DFT results

Within PBE0-D3(BJ)/SMD//B3LYP-D4, Ge-O bond breaking by HCl(aq) in SiGe modeled as a Ge(SiH<sub>3</sub>)<sub>3</sub>-OH cluster (extra explicit H2O: 3, etchant: 1 M and preassociated, path: direct, adduct-free, not the lowest found) (remark: this method missed its lab check) is found to have an effective activation Gibbs energy at 25 °C (maximum rise above the lowest preceding minimum, reactants included) of 23.8 kJ/mol.
the wet-etch step in which aqueous H<sub>2</sub>PO<sub>4</sub>⁻ breaks the Zr-O bond of the ZrO<sub>2</sub> cluster model Zr(OH)<sub>3</sub>-OZr(OH)<sub>3</sub> (3 additional explicit water molecules, 1 M etchant, alternative to the lowest pathway found, incoming group binds to the metal first) was studied in ωB97M-V/C-PCM//B3LYP-D4 (remark: this method missed its lab check; the metal has fewer neighbors than in many solids, so may react far more easily than its film; the metal may hold too few waters; ωB97M-V's barriers on metals are below measured ones; forms with a further bridge, which can be much lower, were left out), where its effective activation Gibbs energy at 25 °C (maximum rise above the lowest preceding minimum, reactants included) equals 57.3 kJ/mol.
the aqueous cleavage of the Si-Si bond of SiHF-Si on an edge of a ten-atom cage cut from silicon and capped with H, as on a (100) face (a cluster model of silicon) by acid hydrolysis with H3O⁺ (explicit solvation by 3 further H2O, 1 mol dm⁻³ etchant, by an associative mechanism) was studied in LC-ωPBE-D3(BJ)/SMD//B3LYP-D4 (remark: this method missed its lab check; probably too high, as the hydronium must stay beside the bond), where its effective activation Gibbs energy at 25 °C (maximum rise above the lowest preceding minimum, reactants included) equals 168.7 kJ/mol and its log10 of the pseudo-first-order Eyring rate constant per bond in s⁻¹ at 25 °C and 1 mol/L etchant equals -16.8.
Within LC-ωPBE-D3(BJ)/SMD//B3LYP-D4, the aqueous cleavage of the Ge-Ge bond of Ge(OGeH3)3-GeH3 (a cluster model of germanium under its native oxide) by HF (3 further explicit waters, etchant at 1 mol/L, associative path) (remark: this method missed its lab check; ωB97M-V's barriers for Ge and SiGe are far above those from measured etch rates) is found to have an effective activation Gibbs energy at 25 °C (maximum rise above the lowest preceding minimum, reactants included) of 171.1 kJ/mol and a log10 of the pseudo-first-order Eyring rate constant per bond in s⁻¹ at 25 °C and 1 mol/L etchant of -17.2.
Within r²SCAN-D4/SMD//B3LYP-D4, the aqueous cleavage of the Si-Sb bond of SiH2(OH)-SbH2 (a cluster model of antimony-doped silicon) by acid hydrolysis with H3O⁺ (explicit solvation by 3 further H2O, 1 mol dm⁻³ etchant, by an associative mechanism) (remark: this method missed its lab check; probably too high, as the hydronium must stay beside the bond) is found to have an effective activation Gibbs energy at 25 °C (maximum rise above the lowest preceding minimum, reactants included) of 107.5 kJ/mol and a log10 of the pseudo-first-order Eyring rate constant per bond in s⁻¹ at 25 °C and 1 mol/L etchant of -6.0.
the aqueous cleavage of the Si-C bond of Si(OH)3-CH3 (a cluster model of a low-k organosilicate) by HF (no further explicit waters, etchant at 1 mol/L, an alternative to the lowest path found, direct path with no adduct) was studied in r²SCAN-D4/SMD//B3LYP-D4 (remark: this method missed its lab check), where its effective activation Gibbs energy at 25 °C (maximum rise above the lowest preceding minimum, reactants included) equals 149.6 kJ/mol.
Within PBE0-D3(BJ)/SMD//B3LYP-D4, the reaction in water in which H<sub>2</sub>O<sub>2</sub>, acting with the F⁻ anion, oxidizes the Ge–Si bond of GeH(SiH<sub>3</sub>)(OH)-SiH<sub>3</sub> (a molecular model of SiGe) (microsolvated by 3 additional waters, 1 M etchant with its components preassociated, oxidation via a stepwise route) (remark: this method missed its lab check; ωB97M-V's barriers for Ge and SiGe are far above those from measured etch rates) is found to have an effective activation Gibbs energy at 25 °C (maximum rise above the lowest preceding minimum, reactants included) of 82.9 kJ/mol and a log10 of the pseudo-first-order Eyring rate constant per bond in s⁻¹ at 25 °C and 1 mol/L preassociated etchant of -1.7.
Within r²SCAN-D4/SMD//B3LYP-D4, the aqueous cleavage of the Ge-Ge bond of Ge(OGeH3)(GeH3)2-GeH3 (a cluster model of germanium under its native oxide) by HF2⁻ (3 further explicit waters, etchant at 1 mol/L, direct path with no adduct) (remark: this method missed its lab check; ωB97M-V's barriers for Ge and SiGe are far above those from measured etch rates) is found to have an effective activation Gibbs energy at 25 °C (maximum rise above the lowest preceding minimum, reactants included) of 119.2 kJ/mol and a log10 of the pseudo-first-order Eyring rate constant per bond in s⁻¹ at 25 °C and 1 mol/L etchant of -8.1.
Within LC-ωPBE-D3(BJ)/SMD//B3LYP-D4, the aqueous cleavage of the Si-C bond of Si(OH)-CH2 at a corner of the cage Si4(CH2)6, whose other corners bear H (a cluster model of SiC) by water (associative mechanism in pure water, 3 extra explicit H2O, alternative to the lowest-energy path found) (remark: this method missed its lab check) is found to have an effective activation Gibbs energy at 25 °C (maximum rise above the lowest preceding minimum, reactants included) of 223.0 kJ/mol.
Within ωB97M-V/C-PCM//B3LYP-D4, the SiH<sub>3</sub>-SnH<sub>3</sub> + CH3C(O)OOH reaction in water (Si-Sn bond oxidation, cluster model of SiGeSn) (extra explicit H2O: 3, etchant: 1 mol/L, reaction type: multistep oxidation) (remark: this method missed its lab check) is found to have an effective activation Gibbs energy at 25 °C (maximum rise above the lowest preceding minimum, reactants included) of 110.4 kJ/mol and a log10 of the pseudo-first-order Eyring rate constant per bond in s⁻¹ at 25 °C and 1 mol/L etchant of -6.5.
the aqueous cleavage of the Ga-O bond of Ga(OH)2(H2O)-OIn(OH)2(H2O) (a cluster model of an oxide of In, Ga, Zn or Sn, such as IGZO or ITO) by H2O2 (keeping its O-O bond) (3 extra explicit H2O, [etchant] = 1 M, incoming ligand coordinates to the metal first) was studied in r²SCAN-D4/SMD//B3LYP-D4 (remark: this method missed its lab check; the metal has fewer neighbors than in many solids, so may react far more easily than its film; the metal may hold too few waters; ωB97M-V's barriers on metals are below measured ones; forms with a further bridge, which can be much lower, were left out), where its effective activation Gibbs energy at 25 °C (maximum rise above the lowest preceding minimum, reactants included) equals 38.8 kJ/mol and its log10 of the pseudo-first-order Eyring rate constant per bond in s⁻¹ at 25 °C and 1 mol/L etchant equals 6.0.
Within PBE0-D3(BJ)/SMD//B3LYP-D4, HF/H<sub>3</sub>O⁺-mediated cleavage of the Zr–N bond in aqueous solution (oxidised zirconium nitride surface modelled as a ZrF<sub>3</sub>-NHZr(OH)<sub>3</sub> cluster) (3 extra explicit H2O, [preassociated etchant] = 1 M, via initial coordination of the entering group to the metal) (remark: this method missed its lab check; the metal has fewer neighbors than in many solids, so may react far more easily than its film; the metal may hold too few waters; ωB97M-V's barriers on metals are below measured ones; forms with a further bridge, which can be much lower, were left out) is found to have an effective activation Gibbs energy at 25 °C (maximum rise above the lowest preceding minimum, reactants included) of 53.6 kJ/mol and a log10 of the pseudo-first-order Eyring rate constant per bond in s⁻¹ at 25 °C and 1 mol/L preassociated etchant of 3.4.